Relaxed structures from a DFT study of Ta on Si's site at the C core of the Frank partial of vacancy type in SiC (P63mc)

They can include metastable forms and reference structures, such as a clean host or a free molecule. Learned potentials proposed many of the starting structures, and made any amorphous part.

The defect in the dipole's cell (C360Si359Ta, charge +1), relaxed in r2SCAN:
720
Lattice="15.9459 -19.0004 0.0069 16.0182 19.0004 0.1043 0 0 12.3107" pbc="T T T"
Si 21.262 -10.875 0.046
C 15.935 -9.072 0.032
C 14.196 -6.488 0.048
C 21.251 -8.991 0.053
Si 19.472 -8.43 0.05
C 19.481 -6.544 0.072
Si 15.983 -5.929 0.067
Si 21.236 -5.863 0.075
C 16.031 -4.059 0.102
C 21.253 -3.997 0.094
C 10.711 -3.713 0.061
Si 17.796 -3.437 0.108
Si 12.553 -3.34 0.098
C 17.873 -1.564 0.148
Si 21.359 -0.913 0.15
C 8.991 2.879 0.119
Si 10.746 3.758 0.148
Si 21.248 3.989 0.146
Si 16.034 4.056 0.149
C 10.691 5.611 0.114
Si 7.12 5.767 0.066
C 21.275 5.85 0.106
C 16.01 5.929 0.122
Si 12.463 6.38 0.116
Si 17.771 6.57 0.115
C 7.126 7.665 0.064
C 12.469 8.256 0.096
C 17.768 8.462 0.091
Si 10.662 8.688 0.086
Si 15.992 9.077 0.091
C 10.664 10.567 0.065
C 12.693 -1.513 0.179
Si 10.986 -0.877 0.215
Si 16.135 -0.935 0.157
C 16.125 0.93 0.188
Si 14.392 1.55 0.2
Si 19.54 1.551 0.219
C 14.294 3.409 0.157
C 19.492 3.421 0.154
C 11.053 0.915 0.275
C 21.276 0.916 0.302
Si 9.251 1.045 0.334
Ta 6.425 0.304 1.105
C 25.258 0.461 1.346
C 7.999 -3.34 1.413
Si 4.444 -2.34 1.435
C 4.444 -0.4 1.398
Si 0.78 0.326 1.436
C 16.782 -16.751 1.476
C 18.616 -14.195 1.527
C 13.232 -14.037 1.503
Si 15.029 -13.486 1.517
C 15.041 -11.569 1.545
C 9.731 -11.1 1.519
Si 13.285 -10.822 1.538
C 7.945 -8.391 1.503
Si 11.515 -8.15 1.539
C 6.164 -5.684 1.481
Si 7.972 -5.248 1.466
C 2.62 -2.918 1.452
Si 24.228 -1.103 1.539
C 30.891 -0.306 1.542
Si 27.184 0.532 1.481
C 6.368 2.43 1.519
Si 2.658 2.886 1.482
Si 20.398 -13.498 1.558
C 20.399 -11.577 1.578
Si 18.604 -10.989 1.565
C 18.597 -9.092 1.583
C 13.266 -8.93 1.555
C 23.925 -8.742 1.602
Si 16.829 -8.454 1.578
Si 22.118 -8.3 1.598
C 16.844 -6.566 1.603
C 22.118 -6.434 1.611
C 11.521 -6.267 1.555
Si 18.61 -5.934 1.613
Si 13.341 -5.834 1.589
Si 23.866 -5.708 1.601
C 18.647 -4.062 1.641
C 13.398 -3.984 1.634
C 23.844 -3.889 1.598
Si 15.184 -3.418 1.646
Si 20.397 -3.403 1.641
Si 9.816 -3.024 1.599
Si 25.498 -2.975 1.593
C 29.11 -2.933 1.569
C 27.365 2.521 1.565
Si 29.185 3.027 1.579
Si 8.054 3.37 1.637
Si 23.877 3.799 1.577
C 8.04 5.252 1.62
C 23.932 5.646 1.589
Si 25.753 6.002 1.603
Si 9.785 6.115 1.646
Si 20.415 6.506 1.643
C 9.8 7.991 1.628
Si 7.983 8.383 1.607
C 15.123 8.422 1.634
C 20.417 8.388 1.622
Si 23.994 8.718 1.61
Si 13.331 8.943 1.631
Si 18.655 9.073 1.626
C 13.32 10.842 1.609
C 18.641 10.973 1.608
Si 11.511 11.301 1.603
Si 22.201 11.404 1.604
Si 16.856 11.628 1.606
C 11.496 13.216 1.59
C 16.838 13.55 1.586
Si 13.217 14.088 1.583
Si 18.632 14.16 1.581
Si 14.969 16.754 1.558
C 15.276 -1.554 1.693
C 20.491 -1.543 1.683
Si 13.551 -0.916 1.715
Si 18.732 -0.937 1.691
C 13.564 0.926 1.747
C 18.696 0.928 1.748
Si 16.96 1.562 1.727
C 11.679 3.322 1.699
C 16.895 3.438 1.692
C 22.092 3.359 1.689
Si 13.414 3.992 1.692
Si 18.642 4.055 1.689
C 13.372 5.842 1.661
C 18.64 5.93 1.657
Si 15.127 6.537 1.657
C 9.92 -1.179 1.766
Si 11.829 1.51 1.796
Si 22.167 1.514 1.88
C 8.71 -0.085 2.014
C 7.279 -0.643 2.648
Si 24.478 1.275 2.832
Si 7.178 -2.582 2.928
Si 3.531 0.306 2.946
C 14.039 -16.691 3.009
Si 15.869 -16.095 3.021
Si 12.381 -13.297 3.047
Si 8.848 -7.859 3.042
C 8.834 -5.959 3.023
Si 5.307 -4.97 3.015
C 5.34 -3.022 2.982
C 1.7 -0.325 2.97
C 28.059 -0.269 3.043
C 3.585 2.243 3.01
C 15.912 -14.171 3.052
Si 17.708 -13.55 3.069
C 17.716 -11.633 3.097
C 12.383 -11.384 3.072
Si 15.94 -10.967 3.09
Si 21.262 -10.874 3.127
Si 10.637 -10.572 3.061
C 15.935 -9.072 3.11
C 21.251 -8.99 3.132
C 10.601 -8.68 3.071
Si 14.178 -8.366 3.101
Si 19.472 -8.43 3.128
Si 24.799 -8.037 3.143
C 14.196 -6.488 3.126
C 19.481 -6.543 3.149
C 24.8 -6.167 3.14
Si 15.983 -5.929 3.144
Si 10.662 -5.576 3.093
Si 26.521 -5.266 3.136
C 10.706 -3.707 3.138
Si 22.992 -3.315 3.137
C 26.493 -3.337 3.129
Si 28.157 -2.333 3.103
C 23.155 -1.419 3.111
Si 29.956 0.357 3.078
Si 5.391 2.962 3.056
C 24.697 3.093 3.095
Si 26.542 3.325 3.114
C 5.373 4.903 3.097
C 26.601 5.247 3.138
Si 23.074 6.327 3.14
C 7.126 7.666 3.145
C 23.076 8.202 3.147
C 10.664 10.567 3.144
C 21.303 10.841 3.146
C 15.974 10.979 3.149
Si 14.174 11.552 3.144
Si 19.536 11.578 3.144
C 14.146 13.493 3.125
C 19.524 13.498 3.124
Si 15.926 14.184 3.121
C 15.9 16.115 3.101
Si 17.719 16.745 3.092
Si 21.236 -5.863 3.153
C 16.031 -4.059 3.179
C 21.254 -3.998 3.172
Si 17.796 -3.437 3.186
Si 12.548 -3.338 3.174
C 17.873 -1.564 3.225
C 12.676 -1.51 3.249
Si 16.133 -0.935 3.233
Si 21.359 -0.913 3.227
C 8.982 2.874 3.193
C 14.293 3.41 3.235
C 19.492 3.421 3.232
Si 10.737 3.755 3.227
Si 21.249 3.989 3.224
Si 16.034 4.057 3.227
C 10.689 5.61 3.192
Si 7.117 5.766 3.15
C 21.275 5.85 3.184
C 16.01 5.929 3.199
Si 12.461 6.379 3.195
Si 17.771 6.57 3.193
C 12.469 8.255 3.174
C 17.768 8.462 3.169
Si 10.662 8.688 3.165
Si 21.32 8.95 3.157
Si 15.992 9.077 3.169
Si 10.963 -0.876 3.293
C 11.02 0.913 3.347
C 16.124 0.93 3.265
Si 14.389 1.551 3.276
Si 19.54 1.551 3.297
C 21.276 0.916 3.38
Si 9.204 1.033 3.45
Si 6.29 0.258 4.334
C 4.466 -0.359 4.443
C 25.258 0.461 4.424
Si 7.971 -5.246 4.548
C 7.998 -3.341 4.496
C 2.623 -2.905 4.529
Si 4.447 -2.317 4.509
Si 0.773 0.325 4.516
C 16.778 -16.751 4.555
C 18.614 -14.195 4.605
C 13.232 -14.037 4.581
Si 15.029 -13.486 4.595
Si 20.397 -13.498 4.639
C 15.041 -11.569 4.623
C 9.73 -11.1 4.597
Si 18.604 -10.989 4.644
Si 13.285 -10.822 4.615
C 13.266 -8.93 4.632
C 7.945 -8.391 4.581
Si 11.515 -8.149 4.616
C 11.52 -6.265 4.632
C 6.164 -5.684 4.56
C 29.109 -2.934 4.647
Si 24.228 -1.103 4.617
C 30.886 -0.306 4.622
Si 27.184 0.532 4.559
C 6.335 2.297 4.567
C 27.365 2.521 4.643
Si 2.655 2.885 4.558
Si 14.967 16.754 4.637
C 20.398 -11.576 4.659
C 18.597 -9.092 4.661
C 23.925 -8.743 4.681
Si 16.829 -8.454 4.655
Si 22.118 -8.301 4.676
C 16.844 -6.566 4.68
C 22.118 -6.434 4.689
Si 18.611 -5.935 4.691
Si 13.341 -5.833 4.666
Si 23.866 -5.708 4.679
C 18.647 -4.063 4.718
C 13.397 -3.982 4.709
C 23.844 -3.889 4.676
Si 15.183 -3.418 4.722
Si 20.397 -3.403 4.719
Si 9.816 -3.018 4.683
Si 25.498 -2.975 4.671
Si 29.185 3.027 4.657
Si 8.035 3.318 4.711
Si 23.877 3.799 4.655
C 8.027 5.224 4.697
C 23.932 5.646 4.667
C 13.371 5.841 4.738
C 18.64 5.93 4.735
Si 25.753 6.002 4.68
Si 9.778 6.104 4.723
Si 15.127 6.536 4.735
Si 20.415 6.506 4.721
C 9.797 7.985 4.705
Si 7.982 8.382 4.686
C 15.123 8.422 4.712
C 20.417 8.388 4.701
Si 23.994 8.718 4.688
Si 13.33 8.943 4.709
Si 18.655 9.073 4.704
C 13.32 10.842 4.687
C 18.64 10.973 4.687
Si 11.511 11.301 4.681
Si 22.201 11.405 4.683
Si 16.857 11.63 4.684
C 11.496 13.215 4.668
C 16.839 13.553 4.664
Si 13.216 14.088 4.661
Si 18.635 14.167 4.659
C 15.272 -1.553 4.767
C 20.491 -1.543 4.76
Si 13.544 -0.916 4.789
Si 18.733 -0.937 4.768
C 13.558 0.926 4.819
C 18.696 0.928 4.825
Si 16.96 1.562 4.803
C 11.676 3.319 4.774
C 16.895 3.438 4.769
C 22.092 3.359 4.767
Si 13.411 3.99 4.768
Si 18.642 4.055 4.766
C 9.935 -1.181 4.864
Si 11.819 1.504 4.866
Si 22.167 1.514 4.958
C 8.751 -0.067 5.101
C 7.271 -0.557 5.666
Si 24.478 1.275 5.91
Si 7.175 -2.518 5.98
C 1.709 -0.325 6.043
Si 3.545 0.308 6.015
C 14.039 -16.691 6.087
Si 15.868 -16.095 6.099
C 15.911 -14.171 6.13
Si 17.708 -13.552 6.147
Si 12.38 -13.297 6.124
C 12.383 -11.384 6.15
Si 10.637 -10.571 6.139
C 10.601 -8.68 6.148
Si 8.849 -7.858 6.12
C 8.835 -5.958 6.1
Si 5.311 -4.956 6.09
C 5.343 -3.006 6.053
C 28.058 -0.269 6.122
C 3.579 2.24 6.089
Si 5.392 2.92 6.119
C 17.716 -11.634 6.175
Si 15.94 -10.967 6.168
Si 21.263 -10.877 6.204
C 15.935 -9.073 6.187
C 21.252 -8.992 6.21
Si 14.179 -8.366 6.178
Si 19.473 -8.431 6.206
Si 24.799 -8.037 6.22
C 14.197 -6.488 6.202
C 19.481 -6.544 6.227
C 24.801 -6.168 6.217
Si 15.983 -5.929 6.221
Si 21.236 -5.863 6.231
Si 10.663 -5.577 6.17
Si 26.521 -5.266 6.214
C 21.253 -3.998 6.25
C 10.709 -3.71 6.216
Si 22.992 -3.315 6.214
C 26.493 -3.337 6.207
Si 28.157 -2.333 6.181
C 23.155 -1.419 6.188
Si 29.954 0.356 6.157
C 24.697 3.093 6.173
Si 26.542 3.325 6.191
C 5.379 4.878 6.165
C 26.601 5.247 6.215
Si 7.115 5.753 6.225
Si 23.074 6.327 6.218
C 7.126 7.658 6.222
C 23.076 8.201 6.225
C 17.768 8.462 6.247
Si 10.661 8.685 6.242
Si 21.32 8.951 6.236
Si 15.992 9.077 6.247
C 10.664 10.565 6.222
C 21.303 10.843 6.224
C 15.974 10.981 6.226
Si 14.175 11.552 6.222
Si 19.537 11.581 6.222
C 14.147 13.494 6.203
C 19.527 13.504 6.201
Si 15.927 14.186 6.199
C 15.901 16.116 6.178
Si 17.721 16.748 6.17
C 16.032 -4.059 6.255
Si 17.796 -3.437 6.262
Si 12.551 -3.338 6.252
C 17.873 -1.564 6.3
C 12.688 -1.512 6.33
Si 16.134 -0.935 6.308
Si 21.359 -0.913 6.305
C 16.123 0.93 6.339
Si 14.389 1.55 6.349
C 8.985 2.866 6.271
C 14.293 3.409 6.311
C 19.492 3.421 6.309
Si 10.735 3.749 6.302
Si 21.248 3.989 6.301
Si 16.033 4.056 6.304
C 10.688 5.606 6.269
C 21.275 5.85 6.262
C 16.01 5.929 6.277
Si 12.46 6.377 6.272
Si 17.771 6.57 6.27
C 12.468 8.254 6.251
Si 10.978 -0.873 6.374
C 11.037 0.916 6.432
Si 19.54 1.551 6.374
C 21.276 0.916 6.457
Si 9.221 1.027 6.532
Si 6.341 0.24 7.373
C 4.488 -0.356 7.512
C 25.258 0.461 7.502
C 16.78 -16.752 7.633
C 6.166 -5.678 7.635
Si 7.972 -5.233 7.618
C 8 -3.321 7.559
C 2.627 -2.902 7.606
Si 4.453 -2.31 7.581
Si 0.782 0.325 7.591
Si 27.184 0.532 7.637
C 6.345 2.288 7.644
Si 2.657 2.882 7.635
C 18.616 -14.198 7.683
C 13.232 -14.037 7.659
Si 15.028 -13.486 7.673
Si 20.402 -13.513 7.71
C 15.041 -11.569 7.701
C 20.401 -11.586 7.734
C 9.73 -11.1 7.674
Si 18.606 -10.993 7.721
Si 13.285 -10.822 7.693
C 18.598 -9.094 7.738
C 13.266 -8.93 7.71
Si 16.829 -8.455 7.733
C 7.945 -8.391 7.658
Si 11.516 -8.15 7.693
C 11.523 -6.268 7.708
Si 13.342 -5.834 7.743
Si 25.497 -2.975 7.749
C 29.11 -2.933 7.725
Si 24.227 -1.103 7.695
C 30.891 -0.306 7.7
C 27.364 2.521 7.721
Si 29.185 3.027 7.735
Si 23.877 3.799 7.733
C 23.932 5.646 7.745
C 11.497 13.215 7.746
C 16.841 13.555 7.741
Si 13.217 14.088 7.738
Si 18.637 14.17 7.736
Si 14.97 16.754 7.715
C 23.925 -8.745 7.758
Si 22.119 -8.301 7.753
C 16.844 -6.566 7.758
C 22.118 -6.435 7.766
Si 18.61 -5.935 7.769
Si 23.866 -5.708 7.757
C 18.646 -4.062 7.796
C 13.401 -3.984 7.785
C 23.844 -3.889 7.754
Si 15.186 -3.418 7.799
Si 20.397 -3.403 7.796
Si 9.821 -3.017 7.757
C 15.281 -1.554 7.844
C 20.49 -1.543 7.837
Si 18.732 -0.937 7.845
Si 8.037 3.313 7.785
C 16.895 3.438 7.846
C 22.092 3.359 7.845
Si 13.413 3.991 7.845
Si 18.642 4.054 7.844
C 8.028 5.22 7.775
C 13.372 5.841 7.815
C 18.64 5.93 7.813
Si 25.753 6.002 7.758
Si 9.778 6.101 7.8
Si 15.127 6.537 7.812
Si 20.415 6.506 7.799
C 9.797 7.983 7.783
Si 7.982 8.379 7.762
C 15.123 8.422 7.79
C 20.417 8.389 7.778
Si 23.993 8.719 7.765
Si 13.33 8.943 7.786
Si 18.655 9.075 7.782
C 13.32 10.842 7.764
C 18.641 10.974 7.764
Si 11.511 11.3 7.758
Si 22.203 11.409 7.76
Si 16.858 11.632 7.761
C 9.952 -1.183 7.944
Si 13.558 -0.917 7.864
C 13.57 0.925 7.898
C 18.695 0.927 7.902
Si 11.835 1.508 7.941
Si 16.959 1.561 7.88
C 11.679 3.321 7.851
Si 22.167 1.514 8.036
C 8.762 -0.079 8.181
C 7.291 -0.568 8.735
Si 24.478 1.275 8.988
C 5.349 -3.005 9.129
Si 7.184 -2.524 9.053
C 1.721 -0.324 9.121
Si 3.564 0.308 9.085
C 14.04 -16.691 9.165
Si 15.87 -16.095 9.176
C 15.912 -14.171 9.208
Si 17.708 -13.552 9.223
Si 12.38 -13.297 9.202
C 12.383 -11.384 9.227
Si 15.94 -10.967 9.245
Si 10.637 -10.571 9.216
C 10.602 -8.68 9.226
Si 8.849 -7.857 9.195
C 8.837 -5.957 9.172
Si 10.666 -5.579 9.245
Si 5.314 -4.955 9.167
C 28.059 -0.269 9.199
Si 29.957 0.357 9.234
C 3.587 2.238 9.167
Si 5.399 2.912 9.192
C 5.383 4.872 9.244
Si 17.727 16.749 9.247
C 17.716 -11.635 9.252
Si 21.264 -10.878 9.279
C 15.935 -9.073 9.265
C 21.252 -8.993 9.286
Si 14.179 -8.366 9.256
Si 19.473 -8.431 9.283
Si 24.799 -8.037 9.297
C 14.197 -6.488 9.281
C 19.481 -6.544 9.304
C 24.801 -6.168 9.295
Si 15.983 -5.929 9.299
Si 21.236 -5.863 9.308
Si 26.522 -5.266 9.291
C 16.031 -4.059 9.334
C 21.253 -3.998 9.327
C 10.717 -3.714 9.289
Si 17.796 -3.437 9.341
Si 12.557 -3.341 9.328
Si 22.991 -3.315 9.292
C 26.494 -3.337 9.285
Si 28.157 -2.333 9.258
C 23.155 -1.419 9.266
C 8.99 2.866 9.349
C 24.697 3.093 9.251
Si 26.542 3.325 9.269
C 26.601 5.247 9.293
C 10.689 5.607 9.346
Si 7.117 5.753 9.3
C 21.275 5.85 9.34
Si 23.074 6.327 9.295
Si 12.461 6.378 9.349
Si 17.771 6.57 9.348
C 7.126 7.657 9.299
C 23.076 8.202 9.302
C 12.469 8.254 9.329
C 17.768 8.462 9.325
Si 10.661 8.685 9.319
Si 21.321 8.952 9.312
Si 15.992 9.078 9.324
C 10.664 10.565 9.299
C 21.304 10.844 9.301
C 15.975 10.981 9.304
Si 14.175 11.553 9.299
Si 19.538 11.582 9.299
C 14.148 13.495 9.28
C 19.53 13.505 9.278
Si 15.928 14.187 9.276
C 15.904 16.118 9.256
C 17.874 -1.564 9.38
C 12.706 -1.515 9.404
Si 11.004 -0.875 9.442
Si 16.135 -0.936 9.387
Si 21.358 -0.913 9.383
C 16.126 0.929 9.419
Si 14.393 1.55 9.429
C 14.294 3.409 9.389
C 19.492 3.421 9.387
Si 10.74 3.752 9.379
Si 21.248 3.989 9.379
Si 16.034 4.056 9.382
C 16.01 5.929 9.354
C 11.056 0.916 9.504
C 21.275 0.916 9.535
Si 19.539 1.551 9.452
Si 9.247 1.031 9.593
Si 6.368 0.225 10.427
C 8.013 -3.339 10.631
C 4.509 -0.358 10.593
C 25.258 0.461 10.58
C 16.784 -16.752 10.711
C 13.232 -14.037 10.737
C 7.946 -8.39 10.735
C 6.168 -5.679 10.712
Si 7.977 -5.244 10.693
C 2.632 -2.902 10.684
Si 4.46 -2.316 10.658
Si 0.786 0.326 10.665
Si 27.184 0.532 10.714
C 6.358 2.291 10.739
Si 2.661 2.883 10.711
C 18.617 -14.197 10.76
Si 15.029 -13.486 10.75
Si 20.399 -13.502 10.781
C 15.041 -11.569 10.778
C 20.399 -11.579 10.808
C 9.731 -11.1 10.752
Si 18.604 -10.99 10.797
Si 13.285 -10.822 10.771
C 18.597 -9.093 10.815
C 13.266 -8.93 10.788
C 23.925 -8.743 10.835
Si 16.829 -8.454 10.811
Si 22.118 -8.301 10.83
Si 11.515 -8.15 10.771
C 16.844 -6.566 10.836
C 22.118 -6.434 10.844
C 11.522 -6.267 10.787
Si 18.61 -5.935 10.846
Si 13.342 -5.834 10.822
Si 23.866 -5.708 10.834
C 23.844 -3.889 10.831
Si 9.834 -3.026 10.827
Si 25.497 -2.975 10.826
C 29.111 -2.932 10.802
Si 24.228 -1.103 10.773
C 30.894 -0.305 10.777
C 27.365 2.521 10.798
Si 29.185 3.027 10.812
Si 23.877 3.799 10.811
C 23.932 5.646 10.822
Si 25.753 6.002 10.836
Si 7.983 8.382 10.838
Si 23.994 8.719 10.842
C 13.32 10.842 10.841
C 18.642 10.974 10.841
Si 11.512 11.301 10.835
Si 22.203 11.408 10.837
Si 16.858 11.631 10.838
C 11.497 13.216 10.823
C 16.842 13.555 10.819
Si 13.217 14.089 10.815
Si 18.639 14.169 10.813
Si 14.971 16.755 10.792
C 18.646 -4.062 10.874
C 13.4 -3.984 10.866
Si 15.186 -3.419 10.879
Si 20.397 -3.403 10.874
C 15.28 -1.554 10.926
C 20.491 -1.543 10.915
Si 13.556 -0.918 10.947
Si 18.732 -0.937 10.924
Si 8.045 3.322 10.862
C 11.681 3.322 10.93
C 16.895 3.438 10.925
C 22.092 3.359 10.922
Si 13.415 3.992 10.923
Si 18.642 4.054 10.921
C 8.029 5.224 10.853
C 13.373 5.842 10.893
C 18.64 5.93 10.89
Si 9.781 6.105 10.877
Si 15.128 6.537 10.889
Si 20.415 6.506 10.876
C 9.797 7.985 10.861
C 15.124 8.422 10.867
C 20.417 8.389 10.855
Si 13.331 8.943 10.863
Si 18.655 9.074 10.859
C 9.99 -1.193 10.999
C 13.572 0.924 10.979
C 18.695 0.927 10.981
Si 11.84 1.51 11.018
Si 16.959 1.562 10.959
Si 22.167 1.514 11.113
C 8.815 -0.109 11.224
C 7.406 -0.62 11.75
Si 7.199 -2.561 12.128
Si 24.478 1.275 12.065
C 14.04 -16.691 12.242
Si 5.314 -4.962 12.245
C 5.353 -3.008 12.209
C 1.72 -0.326 12.199
Si 3.559 0.308 12.162
C 3.593 2.243 12.248
Si 15.87 -16.095 12.253
C 15.913 -14.171 12.285
Si 17.709 -13.551 12.301
Si 12.38 -13.297 12.28
C 17.716 -11.633 12.33
C 12.383 -11.384 12.305
Si 15.941 -10.967 12.322
Si 10.637 -10.572 12.294
C 10.601 -8.68 12.304
Si 14.178 -8.366 12.334
Si 8.849 -7.858 12.274
C 8.836 -5.958 12.253
Si 10.664 -5.58 12.326
Si 28.157 -2.333 12.335
C 23.155 -1.419 12.344
C 28.059 -0.269 12.276
Si 29.957 0.357 12.31
Si 5.396 2.963 12.269
C 24.697 3.093 12.328
Si 26.542 3.325 12.347
C 5.377 4.902 12.316
C 15.904 16.117 12.334
Si 17.727 16.743 12.325
Si 24.799 -8.037 12.375
C 24.801 -6.167 12.372
Si 26.522 -5.266 12.369
Si 22.992 -3.315 12.37
C 26.494 -3.337 12.362
C 26.601 5.247 12.371
Si 23.074 6.327 12.373
C 23.076 8.202 12.38
Si 21.321 8.951 12.39
C 21.304 10.842 12.378
C 15.974 10.98 12.381
Si 14.175 11.553 12.376
Si 19.538 11.58 12.376
C 14.147 13.494 12.357
C 19.529 13.503 12.356
Si 15.928 14.185 12.354
